Calculated properties

- bare Ru(0001), reaction Hf(MeCp)2Me(OMe) → Hf(MeCp)2(OMe)* + Me* (Hf(MeCp)2Me(OMe) = methoxo(methyl)bis(methylcyclopentadienyl)hafnium) at a full inhibitor layer of butylphosphonic acid (bound by BuPO3H2 → PC4H10O3* + ½ H2; 5.7 per nm²), 1.57 nm² cell, gas at 10 Pa: transition-state theory on r²SCAN+rVV10 (remark: not checked against measurements; a surface atom is drawn up, over an unknown barrier; from a constrained structure, not a true saddle; the reference layer relaxed to a lower form; the top may be a constrained point on the way into the layer; with estimated vibrations) log10 of the prefactor of the reaction from the adsorbed state in s⁻¹ (250 °C) 10.5, log10 of the rate constant of the reaction from the adsorbed state in s⁻¹ (250 °C) -59.3
- a-Al₂O₃ slab with 7.2 surface OH per nm², reaction C3H9Si* + H2 → C3H10Si + H* at a full inhibitor layer of (diethylamino)trimethylsilane (bound by SiMe3(NEt2) + H* → SiC3H9* + C4H11N; 2.7 per nm²), 10 Pa gas pressure, 1.11 nm² cell: transition-state theory on r²SCAN+rVV10 (remark: this method missed its lab check on layers' densities and losses; one patch of a glass that a learned potential made; the slab has a lower form; with estimated vibrations) log10 of the prefactor of the reaction from the adsorbed state in s⁻¹ (250 °C) 10.2, log10 of the rate constant of the reaction from the adsorbed state in s⁻¹ (250 °C) -11.4
- Si(100)-2×1:H, with a single H on every dimer atom, reaction MoCl5 → MoCl5* (in which the surface's Si-Si bond parts), 10 Pa gas pressure, 1.18 nm² cell: transition-state theory on r²SCAN+rVV10 (remark: this method missed its lab check on sticking probabilities; a spin crossing wasn't calculated; a structure isn't fully relaxed; other bonds change too; with estimated vibrations) log10 of the prefactor of the reaction from the adsorbed state in s⁻¹ (250 °C) 12.3, log10 of the rate constant of the reaction from the adsorbed state in s⁻¹ (250 °C) 4.5
- amorphous SiO2 with 4.1 OH per nm², reaction O-H* + Hf(MeCp)2Me(OMe) → O-Hf(MeCp)2(OMe)* + CH4 (Hf(MeCp)2Me(OMe) = methoxo(methyl)bis(methylcyclopentadienyl)hafnium) at a full inhibitor layer of bis(dimethylamino)dimethylsilane (bound by SiMe2(NMe2)2 + H* → SiC4H12N* + C2H7N; 2.1 per nm²), less one molecule per cell,, 1.45 nm² cell, gas at 10 Pa: transition-state theory on r²SCAN+rVV10 (remark: not checked against measurements; one patch of a glass that a learned potential made; the reference layer relaxed to a lower form; the slab has a lower form; with estimated vibrations) log10 of the prefactor of the reaction from the adsorbed state in s⁻¹ (250 °C) 11.2, log10 of the rate constant of the reaction from the adsorbed state in s⁻¹ (250 °C) 1.4
- pristine Mo(110), reaction SiMe3(OMe) → SiMe3* + OMe* (SiMe3(OMe) = methoxytrimethylsilane), 10 Pa gas pressure, 1.12 nm² cell: transition-state theory on r²SCAN+rVV10 (remark: this method missed its lab check on sticking probabilities) log10 of the prefactor of the reaction from the adsorbed state in s⁻¹ (250 °C) 10.8, log10 of the rate constant of the reaction from the adsorbed state in s⁻¹ (250 °C) 7.4
- a-MoO₃ with 4.1 OH/nm² (Mo native oxide model), reaction MoCl5 → MoCl4* + Cl* at a full inhibitor layer of butanethiol (bound by BuSH + OH* → C4H9S* + H2O; 4.1 per nm²), less one molecule per cell,, 10 Pa gas pressure, 1.46 nm² cell: transition-state theory on r²SCAN+rVV10 (remark: not checked against measurements; a structure isn't fully relaxed; from a constrained structure, not a true saddle; may be too low, as electrons probably enter the slab's coarsely sampled conduction band; one patch of a glass that a learned potential made; with estimated vibrations) log10 of the prefactor of the reaction from the adsorbed state in s⁻¹ (400 °C) 13.6, log10 of the rate constant of the reaction from the adsorbed state in s⁻¹ (400 °C) 6.6
- clean TiN(100), reaction Ru(EtCp)(dmpd) → Ru(EtCp)* + dmpd* (Ru(EtCp)(dmpd) = (2,4-dimethylpentadienyl)(ethylcyclopentadienyl)ruthenium) at a full inhibitor layer of butylphosphonic acid (bound by BuPO3H2 → PC4H10O3* + ½ H2; 5.6 per nm²), 10 Pa gas pressure, 1.78 nm² cell: transition-state theory on r²SCAN+rVV10 (remark: not checked against measurements; a structure isn't fully relaxed; a surface atom is drawn up, over an unknown barrier; from a constrained structure, not a true saddle; its electronic state is in doubt; with estimated vibrations) log10 of the prefactor of the reaction from the adsorbed state in s⁻¹ (250 °C) 13.6, log10 of the rate constant of the reaction from the adsorbed state in s⁻¹ (250 °C) -91.9
- bare Co(0001), reaction SiMe2(NMe2)2 → SiMe2(NMe2)* + NMe2* (SiMe2(NMe2)2 = bis(dimethylamino)dimethylsilane), 0.84 nm² cell, gas at 10 Pa: transition-state theory on r²SCAN+rVV10 (remark: this method missed its lab check on sticking probabilities; crowded by its periodic images; with estimated vibrations) log10 of the prefactor of the reaction from the adsorbed state in s⁻¹ (250 °C) 12.0, log10 of the rate constant of the reaction from the adsorbed state in s⁻¹ (250 °C) 3.9
- pristine C54-TiSi₂(001), reaction Mo(NtBu)2(NMe2)2 → Mo(NtBu)(NMe2)2* + NtBu* (Mo(NtBu)2(NMe2)2 = bis(tert-butylimido)bis(dimethylamido)molybdenum), 10 Pa gas pressure, 1.57 nm² cell: transition-state theory on r²SCAN+rVV10 (remark: this method missed its lab check on sticking probabilities; a lower path may exist; includes a rearrangement of the surface; other bonds change too; the adsorbed molecule has a nearly broken bond; the slab has a lower form; with estimated vibrations) log10 of the prefactor of the reaction from the adsorbed state in s⁻¹ (250 °C) 14.8, log10 of the rate constant of the reaction from the adsorbed state in s⁻¹ (250 °C) 11.5
- a-Ta₂O₅ slab with 4.7 surface OH per nm², reaction HfCl4 → HfCl3* + Cl*, 10 Pa gas pressure, 1.27 nm² cell: transition-state theory on r²SCAN+rVV10 (remark: this method missed its lab check on sticking probabilities; an unconfirmed saddle; one patch of a glass that a learned potential made; the slab has a lower form; with estimated vibrations) log10 of the prefactor of the reaction from the adsorbed state in s⁻¹ (250 °C) 13.5, log10 of the rate constant of the reaction from the adsorbed state in s⁻¹ (250 °C) 7.9
- pristine W(110), reaction [C4H12NSi]* + Mo(NtBu)2(NMe2)2 → NMe2* + [C4H12NSi]Mo(NtBu)2(NMe2)* (Mo(NtBu)2(NMe2)2 = bis(tert-butylimido)bis(dimethylamido)molybdenum) at a full inhibitor layer of bis(dimethylamino)dimethylsilane (bound by SiMe2(NMe2)2 → SiC4H12N* + C2H6N*; 1.3 per nm²), 10 Pa gas pressure, 1.48 nm² cell: transition-state theory on r²SCAN+rVV10 (remark: not checked against measurements; a higher saddle may lie on the way; with estimated vibrations) log10 of the prefactor of the reaction from the adsorbed state in s⁻¹ (250 °C) 9.3, log10 of the rate constant of the reaction from the adsorbed state in s⁻¹ (250 °C) -22.8
- native oxide of tungsten, modeled as amorphous WO₃ with 4.1 OH per nm², reaction MoCl5 → MoCl4* + Cl* at a full inhibitor layer of bis(dimethylamino)dimethylsilane (bound by SiMe2(NMe2)2 + 2 H* → SiC4H13N* + C2H7N; 2.0 per nm²), 10 Pa gas pressure, 1.46 nm² cell: transition-state theory on r²SCAN+rVV10 (remark: not checked against measurements; from a constrained structure, not a true saddle; one patch of a glass that a learned potential made; the reference layer relaxed to a lower form; with estimated vibrations) log10 of the prefactor of the reaction from the adsorbed state in s⁻¹ (400 °C) 12.5, log10 of the rate constant of the reaction from the adsorbed state in s⁻¹ (400 °C) 10.1
- hydroxylated m-ZrO₂(1̄11) with 4.5 bridging OH/nm², reaction Hacac → acac* + H* (by O-H scission; Hacac = acetylacetone (enol)), 10 Pa gas pressure, 1.33 nm² cell: transition-state theory on r²SCAN+rVV10 (remark: this method missed its lab check on sticking probabilities; a lower path may exist) log10 of the prefactor of the reaction from the adsorbed state in s⁻¹ (250 °C) 12.8, log10 of the rate constant of the reaction from the adsorbed state in s⁻¹ (250 °C) 12.1
- amorphous TiO2 with 4.1 OH per nm², reaction O-H* + Ru(tmm)(CO)3 → O-Ru(CO)3(tmm·H)* (Ru(tmm)(CO)3 = tricarbonyl(trimethylenemethane)ruthenium) at a full inhibitor layer of butanethiol (bound by BuSH + OH* → C4H9S* + H2O; 2.7 per nm²), less one molecule per cell,, 1.46 nm² cell, gas at 10 Pa: transition-state theory on r²SCAN+rVV10 (remark: not checked against measurements; one patch of a glass that a learned potential made; with estimated vibrations) log10 of the prefactor of the reaction from the adsorbed state in s⁻¹ (250 °C) 13.2, log10 of the rate constant of the reaction from the adsorbed state in s⁻¹ (250 °C) 3.5
- pristine Cu(111), reaction [C5H4N]* + HfCl4 → Cl* + [C5H4N]HfCl3* at a full inhibitor layer of pyridine (bound by pyridine → C5H4N* + ½ H2; 4.7 per nm²), less one molecule per cell,, 10 Pa gas pressure, 1.48 nm² cell: transition-state theory on r²SCAN+rVV10 (remark: not checked against measurements; from a constrained structure, not a true saddle; with estimated vibrations) log10 of the prefactor of the reaction from the adsorbed state in s⁻¹ (250 °C) 13.1, log10 of the rate constant of the reaction from the adsorbed state in s⁻¹ (250 °C) 0.9
- amorphous Si₃N₄ with surface densities of 4.3 NH₂ and 4.3 NH per nm², reaction [C5HF6O2]* + MoO2Cl2 → Cl* + [C5HF6O2]MoO2Cl at a full inhibitor layer of hexafluoroacetylacetone (enol) (bound by Hhfac + NH2* → C5HO2F6* + NH3; 1.7 per nm²), less one molecule per cell,, 10 Pa gas pressure, 1.16 nm² cell: transition-state theory on r²SCAN+rVV10 (remark: not checked against measurements; its edge-sharing tetrahedra may be unusually reactive; one patch of a glass that a learned potential made; the slab has a lower form; with estimated vibrations) log10 of the prefactor of the reaction from the adsorbed state in s⁻¹ (400 °C) 13.2, log10 of the rate constant of the reaction from the adsorbed state in s⁻¹ (400 °C) -5.7
- a-HfO₂ slab with 6.7 surface OH per nm², reaction [C4H9S]* + Ru(EtCp)2 → EtCp* + [C4H9S]Ru(EtCp) (Ru(EtCp)2 = bis(ethylcyclopentadienyl)ruthenium) at a full inhibitor layer of butanethiol (bound by BuSH + OH* → C4H9S* + H2O; 3.3 per nm²), less one molecule per cell,, 10 Pa gas pressure, 1.19 nm² cell: transition-state theory on r²SCAN+rVV10 (remark: not checked against measurements; a lower path may exist; from a constrained structure, not a true saddle; one patch of a glass that a learned potential made; the constraint may raise the top; the true top may be higher; with estimated vibrations) log10 of the prefactor of the reaction from the adsorbed state in s⁻¹ (250 °C) 12.5, log10 of the rate constant of the reaction from the adsorbed state in s⁻¹ (250 °C) -24.6
- Cu native-oxide surrogate, Cu₂O(100) with 5.6 bridging OH per square nanometer, reaction Mo(NtBu)2(NMe2)2 → Mo(NtBu)2(NMe2)* + NMe2* (with further changes of bonds; Mo(NtBu)2(NMe2)2 = bis(tert-butylimido)bis(dimethylamido)molybdenum), 10 Pa gas pressure, 1.43 nm² cell: transition-state theory on r²SCAN+rVV10 (remark: this method missed its lab check on sticking probabilities; a lower path may exist; with estimated vibrations) log10 of the prefactor of the reaction from the adsorbed state in s⁻¹ (250 °C) 10.8, log10 of the rate constant of the reaction from the adsorbed state in s⁻¹ (250 °C) 1.6
- AlN(0001), with NH2 on three in four of the top Al atoms and NH3 on the rest, reaction N-H* + Ru(cymene)(chd) → N-Ru(chd)(cymene·H)* (Ru(cymene)(chd) = (1,3-cyclohexadiene)(p-cymene)ruthenium), 1.00 nm² cell, gas at 10 Pa: transition-state theory on r²SCAN+rVV10 (remark: this method missed its lab check on sticking probabilities; a lower path may exist; crowded by its periodic images; the polar slab has an unscreened field; with estimated vibrations) log10 of the prefactor of the reaction from the adsorbed state in s⁻¹ (250 °C) 11.9, log10 of the rate constant of the reaction from the adsorbed state in s⁻¹ (250 °C) -12.6
- Si0.5Ge0.5(100)-(2×1), with one H on each dimer atom, reaction Ge-H* + SiH3Me → Ge-SiH2Me* + H2 (SiH3Me = methylsilane), 1.22 nm² cell, gas at 10 Pa: transition-state theory on r²SCAN+rVV10 (remark: this method missed its lab check on sticking probabilities; one random arrangement of the alloy) log10 of the prefactor of the reaction from the adsorbed state in s⁻¹ (250 °C) 12.5, log10 of the rate constant of the reaction from the adsorbed state in s⁻¹ (250 °C) -6.5